{"compound": "Ca2MgAsSb", "space_group": "Cmc21", "system": "at 2 GPa", "method": "DFT-r2SCAN", "minimum optical phonon frequency ω_min at the Γ point (imaginary modes negative) [cm-1]": 65.01, "average ε_∞": 8.486, "long-wavelength index of refraction (isotropic average)": 2.913}
{"compound": "ZnHg2S3", "space_group": "Cc, No. 9", "method": "SOGGA", "remark": "doubtful: it includes the strain energy of another functional's geometry", "ΔH_f [eV per atom]": -0.36}
{"compound": "MgCuNiAl", "space_group": "F-43m, No. 216", "method": "DFT-PBEsol", "C44 [GPa]": 89.51, "free-carrier plasma energy averaged over all directions [eV]": 7.421, "orientation-averaged ρλ product [10⁻¹⁶ Ω m²]": 7.925, "Poisson's ratio (Voigt–Reuss–Hill average)": 0.293, "polycrystalline P-wave velocity [km/s]": 5.958, "isotropic aggregate V_S [km/s]": 3.222}
{"compound": "Ag2Al2SSe3", "space_group": "C2, No. 5", "system": "ε = +3.6% along [100], all other strain components zero", "method": "DFT (LDA)", "strain energy [meV atom⁻¹]": 8.309, "longitudinal stress in uniaxial tension (+) or compression (−) [GPa]": 3.317}
{"compound": "CoNi3", "space_group": "I4/mmm", "method": "DFT-r2SCAN", "ΔH_f [eV per atom]": 0.00}
{"compound": "ordered In0.25Ga0.75Sb", "space_group": "Pmm2, No. 25", "expt.": "In0.25Ga0.75Sb (alloy, F-43m): band gap 0.5 eV (polycrystal, 300 K, electrical and optical)", "method": "r2SCANh", "theoretical lowest direct bandgap [eV]": 0.666}
{"compound": "Ca2SbN3", "space_group": "C2/c", "method": "HSEsol+SOC", "Γ-point frequency of the computational cell's topmost phonon branch [cm-1]": 692.5}
{"compound": "In3AlAs2Sb2", "space_group": "P3m1", "method": "r2SCAN+D3(BJ)", "theoretical band-gap energy [eV]": 0.00}
{"compound": "SrMgZn2H7F", "space_group": "Amm2", "method": "GLLB-SC", "direction-averaged hole mass m_h (harmonic mean) [m0]": 0.790}
{"compound": "Fe3Al", "space_group": "Fm-3m", "system": "+2.4% biaxial strain in the (111) plane", "expt.": "unstrained Fe3Al (Fm-3m): band gap 0 eV (metallic, no gap)", "method": "DFT-r2SCAN", "theoretical band-gap energy [eV]": 0.00}
{"compound": "GaSc3AlN5", "space_group": "P1, No. 1", "method": "DFT-PBEsol", "G_H [GPa]": 52.28, "modulus of elasticity (Hill average) [GPa]": 141.6, "Γ-point frequency of the computational cell's topmost phonon branch [cm-1]": 635.7, "mixing enthalpy with respect to I-4 GaAl4N5 and I-4 GaSc4N5 [meV atom⁻¹]": 33.14, "Poisson's ratio (Voigt–Reuss–Hill average)": 0.354, "polycrystalline P-wave velocity [km/s]": 7.706}
{"compound": "NbPtCu2", "space_group": "P4/mmm, No. 123", "method": "BLYP", "minimum optical phonon frequency ω_min at the Γ point (imaginary modes negative) [cm-1]": 17.36}
{"compound": "Zr3Rh2In3", "space_group": "P-62m, No. 189", "method": "DFT-PBEsol", "electron-phonon resistivity at 300 K [uOhm cm]": 30.4}
{"compound": "InAl2NAs2", "space_group": "Imm2, No. 44", "method": "SOGGA", "V/N [Å³ per atom]": 19.5}
{"compound": "RbMg4SbBi2", "space_group": "P4/mmm, No. 123", "method": "HLE17", "direction-averaged hole mass m_h (harmonic mean) [m0]": 0.572}
{"compound": "YPd3Al2", "space_group": "P6/mmm, No. 191", "method": "PET-OMat-S (machine-learned potential)", "G_H [GPa]": 53.07, "modulus of elasticity (Hill average) [GPa]": 138.2, "C11 [GPa]": 182.9, "C12 [GPa]": 70.17, "C13 [GPa]": 84.78, "C33 [GPa]": 209.0}
{"compound": "CaCdVO4", "space_group": "Cm, No. 8", "method": "DFT (LDA)", "maximum local spin moment [μ_B]": 1.098}
{"compound": "Ga3P2As", "space_group": "P3m1, No. 156", "system": "same cell size and shape as Al3P2As", "method": "DFT-PBEsol", "mean NN distance [Å]": 2.379, "average of the 4 shortest interatomic distances from the Ga site [Å]": 2.398}
{"compound": "Sc3Cu2Zn", "space_group": "P4/mmm, No. 123", "system": "-1% axial strain in the [110] direction", "method": "MACE-MPA-0 (machine-learned potential)", "minimum optical phonon frequency ω_min at the Γ point (imaginary modes negative) [cm-1]": 89.51}
{"compound": "ZrRuRh2B", "space_group": "P4/mmm, No. 123", "method": "HSE12+SOC", "density of electronic states g(E) within roughly 0.2 eV on either side of the Fermi level [states/eV per atom]": 0.406}
{"compound": "B2 NiMn", "space_group": "Pm-3m, No. 221", "method": "BLYP", "net magnetic moment μ [Bohr magnetons per atom]": 2.18}
{"compound": "Ta3Ru", "space_group": "Fm-3m, No. 225", "method": "HISS", "remark": "doubtful: it includes the strain energy of another functional's geometry", "ΔE (vs. P4/mmm phase) [meV atom⁻¹]": 156.3}
{"compound": "CaSn2Bi", "space_group": "P4/mmm", "method": "DFT-HSE06", "density of electronic states g(E) within roughly 0.2 eV on either side of the Fermi level [states/eV per atom]": 0.484}
{"compound": "Ba2PI", "space_group": "R3m, No. 160", "method": "DFT-PBEsol", "direction-averaged hole mass m_h (harmonic mean) [m0]": 1.787, "G_H [GPa]": 13.95, "modulus of elasticity (Hill average) [GPa]": 35.86, "C11 [GPa]": 46.13, "C12 [GPa]": 19.66}